Simulation summary

At the HSE06 level, a-In-Ga-Sn-O (In:Ga:Sn = 4:1:1) containing an H_i defect (mean across sites) (remark: a learned potential made the glass; not checked against measurements; some of its traps are shallow in r2SCAN, and may ionise in a larger cell) shows a relative energy of OH beside two trapped electrons with respect to the hydride (q = -1) of -0.64 eV.